DFT results

We ran r2SCAN+rVV10 on the reaction N(g) → N(surface) on Nb(110) slab, initially bare, with N surface coverage of 19.6 atoms per square nanometre (0.92 nm² surface cell) (remark: this method missed its lab check) and found that its average ΔE of reaction over the coverage range from zero to the present coverage is -7.49 eV.
When the reaction SiCl3OH* → SiCl3* + OH* on Si-terminated tetragonal WSi2(112) precovered with 12.9 O per nm² (surface cell area 1.24 nm²) is calculated with rev-vdW-DF2 (remark: this method missed its lab check on clean surfaces' barriers; the surface itself rearranges; may include a further rebuilding of the surface; only an estimate, as no saddle converged; it binds differently on the clean surface; the clean surface's value is doubtful), the difference in gas-referenced transition-state energy between the covered and clean surfaces (covered − clean) is 0.63 eV.
When an O atom (bonded to 1 In, 2 Ga and 1 Zn; 3.75 Å from the defect) at an O vacancy holding two H (charge +2; as one H on metal and a hydroxyl; the missing O was bonded to 2 Ga and 1 Zn; nearest metals Ga at 1.6 Å, Zn at 2.7 Å, Ga at 2.8 Å, Ga at 2.8 Å and Ga at 3.1 Å) in amorphous In-Ga-Zn-O (In:Ga:Zn = 1:2:1) is calculated with LAK on r2SCAN geometries (remark: such values missed their lab check; a learned potential made the glass), the ¹⁷O quadrupolar coupling constant C_Q is -1.07 MHz.
We ran transition-state theory with Eckart tunneling on ωB97M-V//ωB97X-D3(BJ) on the gas-phase abstraction Mo(PhMe)2 + OH → Mo(cyclo[C(CH2)CHCHCHCHCH])(PhMe) + H2O (remark: not checked against measurements; in ωB97M-V at 300 °C it's limited by collisions, so only an upper bound; overstated, as the saddle lies below the reactants) and found that its log10 of the bimolecular rate constant in cm³/(molecule·s) at 100 °C (high-pressure limit) is -9.3, its log10 of the bimolecular rate constant in cm³/(molecule·s) at 200 °C (high-pressure limit) is -9.2, its log10 of the bimolecular rate constant in cm³/(molecule·s) at 300 °C (high-pressure limit) is -9.2 and its log10 of the bimolecular rate constant in cm³/(molecule·s) at 400 °C (high-pressure limit) is -9.1.
We ran r2SCAN+rVV10 on N-doped 180° (010) domain wall (N on the O site) in the polar orthorhombic Pca2_1 phase of HfO2 (with the tetragonal pattern reversed and the polar layers in register, which is locally Pbca, at -2% biaxial strain across the polar axis, charge -1, defect at (0.25, 0.75, 0.25) of the non-polar parent's cell, 3-fold O site, one defect per 52 Å² of wall, wall moving with oxygen crossing the cation plane) (remark: not checked against measurements; uncorrected for its images' field, which can attract the wall) and found that its ΔE‡ of the domain-wall step through the defect, easier direction is 0.727 eV, its Eb (wall step through the defect, harder direction) is 0.758 eV, its highest overall energy barrier for domain-wall motion past the defect in the easier direction is 0.773 eV and its overall barrier to wall passage through the defect, higher-barrier direction is 0.802 eV.
When Rh(100) slab, initially bare, with F surface coverage of 10.5 atoms per square nanometre (1.15 nm² surface cell) is calculated with RPBE//r2SCAN+rVV10 (remark: r2SCAN+rVV10 missed its lab check on level shifts), the surface work function is 6.79 eV and the work-function difference, modified minus unmodified surface is 1.87 eV.
When rhodium on the silicon site (Rh_{Si}) in beta-Si3N4 (charge -1, spin 1, about C1 symmetry, nucleus: Rh with 4 N at 1.91 to 2.05 Å, part of the defect and with the most spin) is calculated with HSE06 (remark: transition-metal guests' couplings missed their lab check; the orbital term is left out, and may be large), the A_iso(¹⁰³Rh) is 37.1 MHz and the anisotropic ¹⁰³Rh hyperfine constant b (A∥ = a + 2b) is 17.7 MHz.
When an O atom (neighbours Zn at 1.94 Å (which has 5 O), Zn at 2.02 Å (4 O), In at 2.08 Å (5 O), Zn at 2.19 Å (4 O); 2.21 Å from the defect) at an O vacancy with one H 4.2 Å away (charge -1; as H on metal; the missing O was bonded to 1 In and 3 Zn; the metals nearest to the vacant site are Ga at 1.5 Å, In at 1.8 Å, Zn at 2.5 Å, Zn at 2.6 Å and Zn at 3.3 Å) in amorphous In-Ga-Zn-O (In:Ga:Zn = 1:1:4) is calculated with r2SCAN ΔSCF (remark: not checked against measurements; a learned potential made the glass; metals trap two of the electrons, and in HSE06 such forms are almost never as stable as charge +1; without the cell's charged background, about 0.2 eV higher per unit of positive charge), the O 1s core-level binding energy shift relative to the O average in the defect-free film is -1.39 eV.
When the silicon-yttrium pair (Si_{Al}–Y_{Al}) in α-Al2O3 (R-3c, No. 167) (charge 0, spin 1/2, about C3 symmetry, nucleus: O with 2 Al at 1.77 to 1.79 Å and 1 Y at 2.17 Å, 2.35 Å from the atom with the most spin, mean of 3 alike) is calculated with HSE06 (remark: this charge is never the stable one), the PAW-sphere p spin population of the atom is 0.073 electrons.
We ran DD-RSH-CAM on rhodium on the niobium site (Rh_{Nb}) in ferroelectric NbLiO3 (R3c, No. 161) and found that its Rh–O nearest-neighbour bond length for charge -1 is 1.90 angstrom, its off-center displacement of Rh (charge state -1) is 0.13 angstrom, its Rh–O nearest-neighbour bond length for charge -2 is 2.01 angstrom, its off-center displacement of Rh (charge state -2) is 0.18 angstrom, its Rh–O nearest-neighbour bond length for charge -3 is 2.06 angstrom and its off-center displacement of Rh (charge state -3) is 0.17 angstrom.
We ran HSE06 on the sodium-vacancy pair (Na_{Zn}–V_{Zn}) in zinc-blende ZnS (lowest-energy configuration for each charge state) (remark: not checked against measurements) and found that its relaxation volume in charge state -1 with the Fermi level at the valence band maximum is 4.8 Å3, its relaxation volume of the defect with charge -1, electron chemical potential at the CBM is -5.3 Å3, its min. slope of formation energy vs. (001) biaxial tensile strain across orientational variants of the defect, q = -1, EF = VBM is -67 meV/%, its (dE_f/dε_∥)_max over orientations, (001) biaxial strain, tension positive, q = -1, EF = E_VBM is 79 meV/%, its dE_f/dε for uniaxial stress ∥ [110] (ε > 0 in tension, q = -1, EF = E_VBM, min. over orientations) is -40 meV/% and its maximum strain derivative of the defect formation energy over orientations, uniaxial tension along [110], charge state -1, Fermi level at the VBM is 87 meV/%.
We ran r2SCAN on an unsupported nanowire of diameter 0.76 nm with its axis along [110], made of intermetallic PtAl2 (Fm-3m, No. 225) (Al7Pt4 per period, 11 atoms in total) (remark: this method missed its lab check on elements' work functions; magnetic here, unlike the bulk, perhaps spuriously) and found that its Φ is 4.27 eV.